First-principles data

[TASK] substitutional N on the O site near the interface of Al2O3 on GaN(0001), 1.8 Å deep in a-Al2O3 on N-face GaN (000-1), interface 2, 3 Al neighbours (remark: one site in one model; shallow levels aren't counted; the defect moves or rebonds away from this site): thermodynamically stable charge state for EF at the GaN valence band maximum = 0.00 e, thermodynamically stable charge state at EF = E_CBM in GaN = -1 e
[HISS] Ga replacing Si near the interface of SiO2 on the polar GaN surfaces, 3.5 Å deep in a-SiO2 on Ga-face GaN (0001), interface 1, 4 O neighbours (remark: one site in one model; shallow levels aren't counted): thermodynamically stable charge state for EF at the GaN valence band maximum = 0.00 e, thermodynamically stable charge state at EF = E_CBM in GaN = -1 e
[r²SCAN] missing oxygen atom with 2 added hydrogen atoms near the GaN(0001)/Al2SiO5 interface, 0.8 Å into amorphous Al2SiO5 from interface 1 (Ga face, (0001), of GaN) (remark: one site in one model; shallow levels aren't counted; the passivant doesn't stay bonded at the defect; its depth differs with its charge): thermodynamically stable charge state for EF at the GaN valence band maximum = 4 e, thermodynamically stable charge state at EF = E_CBM in GaN = 2 e
[HISS] Ga vacancy point defect near the junction of GaN(0001) and Al0.5Ga0.5N lattice-coherent with it in the plane, 3.5 Å deep in Al0.5Ga0.5N, from interface 2 (N-polar (000-1) GaN against Al0.5Ga0.5N), 4-fold N coordinated (remark: one site in one model; shallow levels aren't counted; the defect moves or rebonds away from this site; a broken-symmetry spin state): thermodynamically stable charge state for EF at the GaN valence band maximum = 4 e, thermodynamically stable charge state at EF = E_CBM in GaN = -3 e
[HISS] Ga replacing Si near the interface of Si3N4 on the polar GaN surfaces, 4.0 Å deep in a-Si3N4 on Ga-face GaN (0001), interface 1, 4 N neighbours (remark: one site in one model; shallow levels aren't counted; its rebonding leaves an atom further out short of a bond): thermodynamically stable charge state for EF at the GaN valence band maximum = 1 e, thermodynamically stable charge state at EF = E_CBM in GaN = -1 e
[TASK] V_O defect in the interface region of HfO2 on GaN(0001), 0.8 Å into amorphous HfO2 from interface 1 (Ga face, (0001), of GaN) (remark: one site in one model; shallow levels aren't counted; includes a wider rearrangement of the stack; a lower structure may be missing): thermodynamically stable charge state for EF at the GaN valence band maximum = 2 e, thermodynamically stable charge state at EF = E_CBM in GaN = 0.00 e
[TASK] O on N's site with added H near the interface of pseudomorphic Al0.25Ga0.75N on GaN(0001), 3.4 Å into the Al0.25Ga0.75N from interface 1, the Ga face, (0001), of GaN against Al0.25Ga0.75N (remark: one site in one model; shallow levels aren't counted; its depth differs with its charge): thermodynamically stable charge state for EF at the GaN valence band maximum = 2 e, thermodynamically stable charge state at EF = E_CBM in GaN = 0.00 e